Compound	Symmetry	Case	Functional	Remark	Surface energy γ [J/m²]
CoIr₂	I4/mmm, #139	(001) surface, film 10.9 angstroms in thickness	DFT-HSE06	doubtful: it includes the strain energy of another functional's geometry	3.2